## MoCaAsO$_{6}$ [P312, trigonal]
PET-OMat-S (machine-learned potential) results
minimum optical phonon frequency ω$_{min}$ at the Γ point (imaginary modes negative): 138.0 cm⁻¹

## Mg$_{7}$SrO$_{8}$ [P3m1, trigonal]
rigid-ion Morse (force field) results
minimum optical phonon frequency ω$_{min}$ at the Γ point (imaginary modes negative): 84.92 cm⁻¹

## NbCr2C2 [R-3m], +1.5% uniaxial strain along [1-100]
DFT-r2SCAN results
minimum optical phonon frequency ω$_{min}$ at the Γ point (imaginary modes negative): 133.2 cm⁻¹

## PtRuHfMg [F$\bar{4}$3m, cubic]
DFT-HSE06 results
minimum optical phonon frequency ω$_{min}$ at the Γ point (imaginary modes negative): 154.7 cm⁻¹